Computed values

According to r2SCAN+rVV10, F2IKO2 (P21) has a net magnetic moment μ of 0.00 μB/atom.
At the r2SCAN+D4 level, BiCl3 (Immm) shows a net magnetic moment μ of 0.00 μB/atom.
At the r2SCAN meta-GGA level, MgO4W (I41/a) shows a net magnetic moment μ of 0.00 μB/atom.
According to r2SCAN meta-GGA, Ca2LaH7 (P3m1) has a net magnetic moment μ of 0.00 μB/atom.
According to r2SCAN+rVV10, CrF8Sr (P2/m) has a net magnetic moment μ of 0.13 μB/atom.
According to DFT (PBE), Al4BeSiV2 (Pmm2) has a net magnetic moment μ of 0.00 μB/atom.
At the r2SCAN meta-GGA level, Zr2AsTe (P63/mmc) shows a net magnetic moment μ of 0.00 μB/atom.
At the r2SCAN meta-GGA level, LiO9TcV2 (P4/n) shows a net magnetic moment μ of 0.00 μB/atom.
According to r2SCAN meta-GGA, Hg3Th (Pm-3m) has a net magnetic moment μ of 0.00 μB/atom.
At the r2SCAN+rVV10 level, AcBr6La (P-6) shows a net magnetic moment μ of 0.00 μB/atom.
At the r2SCAN+rVV10 level, ClMnS2Sb (Pnma) shows a net magnetic moment μ of 0.00 μB/atom.
According to r2SCAN meta-GGA, B6Li4O12Ti11 (P-62m) (remark: the magnetic order is undecided) has a net magnetic moment μ of 0.01 μB/atom.
According to r2SCAN+rVV10, AcLiSb2Se (P4/nmm) has a net magnetic moment μ of 0.00 μB/atom.
According to r2SCAN meta-GGA, CuSc2Tc (Fm-3m) has a net magnetic moment μ of 0.00 μB/atom.
At the r2SCAN+rVV10 level, CsPd2Bi4 (P4/mmm) shows a net magnetic moment μ of 0.00 μB/atom.
According to r2SCAN+rVV10, In4Sb3Te (P-43m) has a net magnetic moment μ of 0.00 μB/atom.
At the r2SCAN meta-GGA level, Na2O3Pb2 (C2/c) shows a net magnetic moment μ of 0.00 μB/atom.
At the r2SCAN meta-GGA level, AlBBeTi2 (Amm2) shows a net magnetic moment μ of 0.00 μB/atom.
According to HSE06 hybrid DFT, B1 ClRb has a net magnetic moment μ of 0.00 μB/atom.
At the r2SCAN meta-GGA level, H3MgNi (Pm-3m) shows a net magnetic moment μ of 0.00 μB/atom.
At the r2SCAN meta-GGA level, CsH2O4Ta (Ama2) shows a net magnetic moment μ of 0.00 μB/atom.
According to r2SCAN meta-GGA, FeRh3 (Cmmm) has a net magnetic moment μ of 0.00 μB/atom.
According to r2SCAN meta-GGA, SiSe2 (R3) has a net magnetic moment μ of 0.00 μB/atom.
According to r2SCAN+rVV10, KPZn (P63/mmc) has a net magnetic moment μ of 0.00 μB/atom.